Simulation summary

r²SCAN ΔSCF predicts that an In atom (with a share of the trapped electrons; neighbours O at 2.10, 2.12, 2.16 and 2.35 Å; nearest metal Ga at 2.74 Å; 1.77 Å from the defect) at an O vacancy holding one H (charge -1; as H on metal; the missing O was bonded to 1 In and 2 Ga; nearest metals Ga at 1.7 Å, In at 1.8 Å, Ga at 2.3 Å, Ga at 3.2 Å and Ga at 3.3 Å) in amorphous In-Ga-Zn oxide (In:Ga:Zn = 1:4:1) (remark: not checked against measurements; a learned potential made the glass; metals trap two of the electrons, and in HSE06 such forms are almost never as stable as charge +1; without the cell's charged background, about 0.2 eV higher per unit of positive charge) has a core-electron binding energy shift ΔCEBE of In 3d from the In mean in the defect-free film of -0.49 eV.
LAK ΔSCF on r²SCAN geometries gives an In atom (neighbours O at 2.16, 2.18, 2.23 and 2.24 Å; H at 1.85 Å; nearest metal Ga at 3.16 Å; 1.85 Å from the defect) at interstitial H (charge -1; as H on metal; nearest metals In at 1.8 Å, In at 1.9 Å, Ga at 3.1 Å, Ga at 3.2 Å and Zn at 3.4 Å) in amorphous InGaZnO4 (remark: not checked against measurements; a learned potential made the glass; usually not the lowest form at this charge; includes a lasting rearrangement of the glass; without the cell's charged background, about 0.2 eV higher per unit of positive charge) a core-electron binding energy shift ΔCEBE of In 3d from the In mean in the defect-free film of 0.12 eV.
r²SCAN ΔSCF gives an In atom (neighbours O at 2.08, 2.09, 2.10, 2.11 and 2.15 Å; nearest metal Ga at 2.95 Å) in amorphous In-Ga-Zn oxide (In:Ga:Zn = 2:1:2) (defect-free, quenched sample 1) (remark: not checked against measurements; a learned potential made the glass) a core-electron binding energy shift ΔCEBE of In 3d from the In mean in the defect-free film of -0.40 eV.
LAK ΔSCF on r²SCAN geometries predicts that an In atom (neighbours O at 2.08, 2.13, 2.19 and 2.22 Å; H at 1.80 Å; nearest metal Zn at 3.04 Å; 1.8 Å from the defect) at an O vacancy holding one H (charge +1; as H on metal; the missing O was bonded to 2 In, 1 Ga and 1 Zn; nearest metals In at 2.1 Å, Ga at 2.1 Å, In at 2.2 Å, Zn at 2.4 Å and Zn at 3.4 Å) in a-In–Ga–Zn–O with cation ratio In:Ga:Zn = 4:1:1 (remark: not checked against measurements; a learned potential made the glass; without the cell's charged background, about 0.2 eV higher per unit of positive charge) has a core-electron binding energy shift ΔCEBE of In 3d from the In mean in the defect-free film of 0.28 eV.
r²SCAN ΔSCF predicts that an In atom (neighbours O at 2.08, 2.11, 2.14, 2.14 and 2.20 Å; nearest metal In at 3.15 Å; 2.43 Å from the defect) at an O vacancy (charge +2; the missing O was bonded to 4 In; nearest metals In at 2.3 Å, In at 2.4 Å, In at 2.4 Å, In at 2.8 Å and In at 3.4 Å) in a-In–Ga–Zn–O with cation ratio In:Ga:Zn = 10:1:1 (remark: not checked against measurements; a learned potential made the glass; without the cell's charged background, about 0.2 eV higher per unit of positive charge) has a core-electron binding energy shift ΔCEBE of In 3d from the In mean in the defect-free film of 0.33 eV.
HSE06 ΔSCF on r²SCAN geometries predicts that an In atom (with a share of the trapped electrons; neighbours O at 2.07, 2.08 and 2.16 Å; nearest metal In at 3.05 Å; 1.76 Å from the defect) at an O vacancy (charge 0; the missing O was bonded to 4 In; nearest metals In at 1.8 Å, In at 2.2 Å, In at 2.9 Å, In at 3.0 Å and In at 3.1 Å) in amorphous In2O3 (remark: not checked against measurements; a learned potential made the glass; it may ionize in a larger cell; includes a lasting rearrangement of the glass) has a core-electron binding energy shift ΔCEBE of In 3d from the In mean in the defect-free film of -0.98 eV.
LAK ΔSCF on r²SCAN geometries gives a metal with a share of the trapped electrons at interstitial H (charge -1; with two electrons trapped on metals) in amorphous In-Zn mixed oxide with a molar In-to-Zn ratio of 1:1 (remark: not checked against measurements; a learned potential made the glass; without the cell's charged background, about 0.2 eV higher per unit of positive charge; most sites may ionize in a larger cell; some sites aren't minima in HSE06; most sites include a lasting rearrangement of the glass; most sites are probably less stable than at charge +1) an In 3d XPS binding-energy shift from the element's average in the defect-free film (mean over 21 In-occupied sites) of -0.34 eV, a min. ΔBE(In 3d) (21 In sites, vs. mean In BE of the defect-free film) of -0.90 eV, an In 3d BE shift vs. the defect-free film's In mean (highest of 21 sites occupied by In) of -0.04 eV, an In 3d ⟨ΔEb⟩ over the 6 sites with bonds to 3 O (zero at the mean In binding energy of the film without defects) of -0.26 eV, an In 3d ⟨ΔEb⟩ over the 10 sites with bonds to 4 O (zero at the mean In binding energy of the film without defects) of -0.39 eV and an In 3d ⟨ΔEb⟩ over the 5 sites with bonds to 5 O (zero at the mean In binding energy of the film without defects) of -0.34 eV.
r²SCAN ΔSCF gives an In atom (neighbours O at 2.05, 2.16, 2.23, 2.28, 2.29, 2.33 and 2.56 Å; nearest metal Ga at 3.03 Å) in amorphous In-Ga oxide (In:Ga = 1:2) (defect-free, quenched sample 1) (remark: not checked against measurements; a learned potential made the glass) a core-electron binding energy shift ΔCEBE of In 3d from the In mean in the defect-free film of -0.11 eV.